Simulation summary

r2SCAN gives LaAl(PO4)2 [P-3] a second-order elastic constant C15 of 3.5 GPa.

r2SCAN gives TaW4Mo [P21/m] a second-order elastic constant C44 of 139 GPa, a second-order elastic constant C55 of 151 GPa, a second-order elastic constant C66 of 150 GPa, a second-order elastic constant C15 of -0.7 GPa, a second-order elastic constant C25 of 19.0 GPa and a second-order elastic constant C35 of -17.8 GPa.

r2SCAN predicts that Mg3RuGa2 [Immm] has a second-order elastic constant C44 of 19.6 GPa, a second-order elastic constant C55 of 62.6 GPa and a second-order elastic constant C66 of 57.6 GPa.

r2SCAN+rVV10 predicts that PtAu2F8 [P-1] has a second-order elastic constant C45 of 6.6 GPa, a second-order elastic constant C46 of -0.6 GPa and a second-order elastic constant C56 of -2.3 GPa.

r2SCAN predicts that AgZn4Ga [C2/m] has a second-order elastic constant C44 of 38.2 GPa, a second-order elastic constant C55 of 22.2 GPa, a second-order elastic constant C66 of 13.6 GPa, a second-order elastic constant C15 of -11.9 GPa, a second-order elastic constant C25 of 0.0 GPa and a second-order elastic constant C35 of -24.4 GPa.

r2SCAN predicts that Y2Co2In2C [C2/m] has a second-order elastic constant C11 of 128 GPa, a second-order elastic constant C12 of 52.4 GPa, a second-order elastic constant C13 of 50.5 GPa, a second-order elastic constant C22 of 115 GPa, a second-order elastic constant C23 of 97.5 GPa and a second-order elastic constant C33 of 115 GPa.

r2SCAN gives Ti4AuSiN2 [P-6m2] a second-order elastic constant C11 of 295 GPa, a second-order elastic constant C12 of 121 GPa, a second-order elastic constant C13 of 140 GPa, a second-order elastic constant C33 of 341 GPa and a second-order elastic constant C44 of 105 GPa.

r2SCAN predicts that Ca2MnRh3 [R-3m] has a second-order elastic constant C11 of 191 GPa, a second-order elastic constant C12 of 82.8 GPa, a second-order elastic constant C13 of 63.7 GPa, a second-order elastic constant C33 of 183 GPa, a second-order elastic constant C44 of 32.8 GPa and a second-order elastic constant C14 of 5.8 GPa.